DFT results

When Sr6SnSiO2 (space group #225) is calculated with r2SCAN0 (remark: doubtful: it includes the strain energy of another functional's geometry), the mixing energy relative to Sr3SnO and Sr3SiO in the Pm-3m structure is 4.647 meV atom⁻¹.